Simulation summary

At the vdW-DF level, neutral antisite tellurium on the germanium sublattice in α-GeTe ((0001) biaxial strain ε = +1.6%, 32-atom cell, Ge-rich limit) (remark: doubtful: it includes the strain energy of another functional's geometry) shows a ΔEf of 1.3 eV. According to GGA-PBEsol, the GeSiO4 (001) surface (P2_1/c, No. 14) (film thickness 7.0 Å) has a surface energy of 1.8 J m-2. According to PET-MAD-S 1.6 (machine-learned potential), the GaIn2PAs2 (010) surface (Cm, No. 8) (film thickness 6.2 Å) has a surface energy of 0.7 J m-2. At the GGA-PBE level, TiHfSi2O8 (Immm, No. 71) shows an average volume per atom of 10 Å³ per atom. According to GGA-PBEsol, a neutral missing selenium atom in a sheet of ZrSSe (36-atom cell, μi = μi(pure element)) has a ΔEf of 2.4 eV. At the r²SCAN level, the TiSi (10-10) surface (P6_3/mmc, No. 194) (film thickness 5.9 Å) (remark: doubtful) shows an electronic density of states near the Fermi level (within about 0.2 eV) of 0.338 states/eV per atom. According to optB88-vdW, zirconium replacing niobium in NbTaO5 (Pm, No. 6) (sublattice concentration 1/4) (remark: doubtful: it includes the strain energy of another functional's geometry) has an energy of substitution of -0.2 eV. At the DFT-LDA level, WAg4O4 (I4/mmm, No. 139) shows an electron effective mass of 0.24 m_e. According to GGA-PBE, Pd (Fm-3m, No. 225) has a cell length a of 3.944 Å, a mass per unit volume of 11.52 g/cm³, a mean nearest-neighbour distance of 2.789 Å and an average distance d_avg from Pd to the 12 nearest atoms of 2.789 Å. In the lab, it shows a = 3.89 Å (fcc, 298 K) and a density of 12.02 g/cm³ (cubic, 293 K). At the GGA-PBE level, a neutral Te vacancy in a sheet of WSeTe (36-atom cell) (remark: doubtful) shows an EA of 3.7 eV. According to HSE06@PBE, a sheet of Si3H (with Br for the outermost H) has a calculated minimum direct energy gap of 1.941 eV. According to PBE+D3(BJ), In2SbBi (P4mm, No. 99) has an electronic density of states near the Fermi level (within about 0.2 eV) of 0.264 states/eV per atom and an average Fermi velocity of 6.534 10⁵ m/s.